cassiterite (SnO2), Mo substitutional on Sn (Mo_Sn), charge +1, spin 1/2, about D2h symmetry, nucleus: O with 1 Mo at 1.95 Å and 2 Sn at 2.15 Å, 1.95 Å from the atom with the most spin, mean of 2 alike
functional: PBEsol on HSE06 geometries
¹⁷O Fermi contact term: -0.74 MHz
anisotropic ¹⁷O hyperfine coupling constant b (A∥ = a + 2b): 1.44 MHz
quadrupolar coupling constant χ of oxygen-17: 3.45 MHz
site spin magnetisation (Voronoi-cell integration): -0.006 electrons

beta-Ga2O3 in C2/m, Ca on Ga's site next to Zn on Ga's site, charge -1, spin 1/2, on the Ga site with 4 O at a mean 1.84 Å and the Ga site with 6 O at a mean 2.00 Å, about C1 symmetry, nucleus: Ga with 4 O at 1.81 to 1.86 Å, 1.86 Å from the atom with the most spin
functional: hybrid DFT (HSE06)
remark: the isotropic part lacks core polarization
A_iso(⁶⁹Ga): -78.0 MHz
axial hyperfine coupling constant b of ⁶⁹Ga (with A∥ = a + 2b): -1.07 MHz

clean Au(111), ordered monolayer of the sulfonic acid C12H26O3S (R-SO3H → RSO3* + ½ H2, R = dodecyl), 3.92 molecules per nm², 2 per cell
functional: rev-vdW-DF2
remark: this kind of calculation missed its lab check; such changes were mostly too negative; without the herringbone reconstruction
overlayer-induced change in work function ΔW: -0.16 eV

OH/H-terminated Si(100)-(2×1) (one of each per dimer, all OH on the same side of the dimer row), Cl atom (bonded to Si of the surface) of reacted SnCl4 (split into Cl3Sn (on Si) and Cl (on Si)), coverage 0.85 per nm²
functional: HSE06 ΔSCF on r2SCAN+rVV10 geometries
remark: its lab check passed, but had no case like this; the surface is metastable, as it has a lower form; other products may be lower
Cl 2p3/2 binding energy (referenced to the vacuum level of the adsorbate-free surface, calibrated to one measured line): 203.72 eV

low quartz (SiO2), K–C defect pair (K_i–C_O), charge 0, spin 1/2, about C1 symmetry
functional: hybrid DFT (HSE06)
total net spin on carbon atoms: 0.82 electrons
total net spin on potassium atoms: 0.00 electrons
total net spin on oxygen atoms: 0.13 electrons
total net spin on silicon atoms: 0.05 electrons

a-InGaZnO (In:Ga:Zn = 2:1:2), In atom (bonded to 4 O; to 5 O without the defect; 2.44 Å from the defect) at an O vacancy (charge +2; the missing O was bonded to 2 In, 1 Ga and 1 Zn; nearest metals Ga at 2.1 Å, Zn at 2.4 Å, In at 2.4 Å, In at 2.7 Å and Ga at 3.0 Å)
functional: DFT (r2SCAN)
remark: not checked against measurements; a learned potential made the glass; includes a lasting rearrangement of the glass; without the cell's charged background, about 0.2 eV higher per unit of positive charge; with the core hole its sign may differ
initial-state contribution to the In 1s binding energy shift from the average over In atoms in the defect-free film: 0.34 eV
initial-state In 1s core-level binding energy shift relative to the same atom in the defect-free structure: 0.25 eV

fluorinated (001) surface of monoclinic HfO2 with a bridging F coverage of 7.6 nm⁻², C atom (bonded to H, 2 C and Ru, and to Hf of the surface) of intact adsorbed Ru(EtCp)2, coverage 0.95 per nm²
functional: r2SCAN ΔSCF on r2SCAN+rVV10 geometries
remark: its lab check passed, but had no case like this; one of several forms of this termination; the surface is metastable, as it has a lower form
C 1s binding energy (referenced to the vacuum level of the adsorbate-free surface, calibrated to one measured line): 289.76 eV

a single Ta adatom at a B step (with a triangular microfacet) of Re(0001)
functional: transition-state theory on r2SCAN+rVV10
remark: this method missed its lab check on barriers
per-path rate constant for interlayer hopping down the step at 25 °C: 2.2e-16 s⁻¹
per-path rate constant for interlayer hopping down the step at 100 °C: 9.3e-11 s⁻¹
per-path rate constant for interlayer hopping down the step at 250 °C: 0.00025 s⁻¹
per-path rate constant for interlayer hopping down the step at 400 °C: 0.89 s⁻¹

a-Ga-Zn-O (cation ratio Ga:Zn = 1:5), O atom (neighbours Zn at 1.96 Å (which has 4 O), Zn at 2.03 Å (4 O), Zn at 2.05 Å (4 O), Zn at 2.10 Å (4 O)), defect-free, quenched sample 2, 1 eV broadening, energy scale calibrated to ZnO's measured peak
functional: r2SCAN with half a core hole
remark: not checked against measurements; a learned potential made the glass
O K-edge σ_abs at peak 1 of 3: 1.15 Mb
peak absorption cross section at the oxygen K edge (2nd peak out of 3): 0.96 Mb
O K-edge XANES peak cross-section (peak 3 of 3): 0.47 Mb

a-In-Zn-O (cation ratio In:Zn = 2:1), O atom (bonded to 2 In and 1 Zn; 3.20 Å from the defect) at two interstitial H from a split H2 (charge 0; as one H on metal and a hydroxyl; the metals nearest to either H are Zn at 1.7 Å, In at 2.1 Å, In at 2.6 Å, In at 2.8 Å and In at 2.9 Å)
functional: DFT (r2SCAN)
remark: such values missed their lab check; a learned potential made the glass
¹⁷O NMR quadrupolar coupling parameter C_Q: 5.46 MHz
EFG asymmetry parameter η: 0.21

gaseous SiMe(OH), name: hydroxo(methyl)silicon
functional: binary-encounter-Bethe (BEB) theory on Hartree-Fock orbitals with an ωB97M-V threshold
remark: this method missed its lab check
peak total electron-impact ionisation cross-section: 8.10 Å²

Mo(PF3)4 on β-Mo2N(001) with both Mo and N atoms in the terminating layer
functional: RPBE//rev-vdW-DF2
remark: the same calculation in rev-vdW-DF2 missed its lab check; some starts fell apart, so it may be short-lived
ΔE_form (ref. Mo(s), HF(g), PH3(g), H2(g)): -5.88 eV